Calculated properties

At the TASK level, InSiGe2C3N (Pm) shows a harmonic mean of the directional hole effective masses of 0.502 mₑ.

At the DFT (r2SCAN) level, Ag2CuPO4 (P1) (+1.6% uniaxial strain along [001], other dimensions held) shows a harmonic mean of the directional hole effective masses of 2.681 mₑ, a total energy per atom referenced to zero strain of 0.600 meV atom⁻¹ and a uniaxial stress (tension positive) of 1.351 GPa.

According to rVV10, alpha-carbon tetrafluoride (remark: doubtful) has a harmonic mean of the directional hole effective masses of 7.863 mₑ.

According to DFT-PBEsol, PbCd4Te5 (R3m) has a harmonic mean of the directional hole effective masses of 0.556 mₑ.